First-principles data

NbRhGe (P-6m2) was studied in r²SCAN, where its zz component of the Nb electric-field-gradient tensor in its principal axis system equals -8.85 ×10²¹ V/m², its asymmetry parameter η of the Nb EFG tensor equals 0.00, its magnitude of CQ(Nb) equals 68.5 MHz, its frequency of the uppermost Nb NQR line equals 11.4 MHz, its zz component of the Rh electric-field-gradient tensor in its principal axis system equals 3.37 ×10²¹ V/m² and its asymmetry parameter η of the Rh EFG tensor equals 0.00.
Within HSE, DyTmAg2Se4 (Cmm2) (remark: 4f levels left out) is found to have a calculated minimum direct band gap of 1.83 eV.
Within r²SCAN, Zr4InC2As (P-6m2) is found to have an E_f of -0.97 eV atom⁻¹.
Within r²SCAN shifted to the HSE06 gap, Li2CdZrF8 (I-4) is found to have a n∞ of 1.53, an electronic part of the relative permittivity (εel) of 2.33, a real part of the complex refractive index at 589 nm of 1.53, a Δn (long-wavelength limit) of 0.012, a double refraction for 589 nm light of 0.013 and a reciprocal dispersive power of 85.
Fr2Pt3S4 (Fmmm) was studied in r²SCAN+rVV10 shifted to the HSE06 gap, where its E_onset (direct absorption, α = 1/μm) equals 2.78 eV, its calculated absorption onset relative to the band gap equals 0.16 eV, its E_onset (direct absorption, α = 10/μm) equals 3.08 eV, its direct contribution to the absorption coefficient at 589 nm equals 0.00 per μm and its limiting efficiency of a 0.5-micrometre-thick solar cell based on the direct absorption spectrum equals 6.8 %.
Within r²SCAN+U, Cs2NaCoF6 (C2/m) is found to have a net magnetization of 0.40 μB/atom.
Within r²SCAN, ordered Ag3Ga0.25Al0.75 (P4/mmm) is found to have a ρλ figure of merit along the worst transport axis of 10.1 ×10⁻¹⁶ Ω m².
Rb2HgPuO6 (C2/m) was studied in r²SCAN, where its DOS at EF with SOC equals 0.41 per eV per atom.
Within r²SCAN, Mn5SiB2 (I4/mcm) is found to have a ⟨q_Bader⟩(Mn) of 0.47 e, a ⟨q_Bader⟩(Si) of -0.67 e and a ⟨q_Bader⟩(B) of -0.84 e.
Cs3BeF5 (I4/mcm) was studied in r²SCAN, where its E_f equals -3.21 eV atom⁻¹.
Sc2Ni3Si (P6_3/mmc) was studied in r²SCAN, where its energy width ΔE of the hyperbolic window equals 0.00 eV and its mean imaginary part of the interband dielectric function from 800 to 2500 nm equals 42.
SrCaPdSi3 (Fmmm) was studied in r²SCAN, where its C11 equals 176 GPa, its C12 equals 32.4 GPa, its C13 equals 58.2 GPa, its C22 equals 97.1 GPa, its C23 equals 30.6 GPa and its C33 equals 172 GPa.